* PdS6Br2 in #2, uniaxial strain ε = +1% along [001]: r²SCAN+rVV10 computed band gap E_g 1.2 eV
* Ni4InSn2Sb in #25: N12 computed band gap E_g 0.0 eV
* C28H24N2O4S4 in P-1: revPBE0 computed band gap E_g 2.5 eV
* HfSnO4 in #115, at a pressure of 12 GPa: r²SCAN computed band gap E_g 2.8 eV
* C12H6Se6 in #15, at a pressure of 2 GPa: RS-DDH computed band gap E_g 1.8 eV
* NbMnNiAl in #216: DFT-LDA computed band gap E_g 0.0 eV
* Cu4AlInS6 in #8, +2% axial strain along [001] at fixed cross-section: HSE computed band gap E_g 0.0 eV
* stannite Cu2ZnSiS4: r²SCAN computed band gap E_g 1.7 eV; vs experiment: Cu2ZnSiS4 (orthorhombic, wurtzite-derived, Pmn21): band gap 3.25 eV
* La2Mo2C3 in #12, using the Y2Mo2C3 cell parameters: r²SCAN computed band gap E_g 0.0 eV
* Xe in #225, at a pressure of 4 GPa: HISS computed band gap E_g 7.9 eV; vs experiment: Xe (fcc, Fm-3m) at ambient pressure: band gap 9.3 eV
* RhPdIn2 in #225: PBEsol+DMFT computed band gap E_g 0.0 eV
* Sc4N2Te3 in #62, +3% axial strain along [100] at fixed cross-section: HSE computed band gap E_g 1.7 eV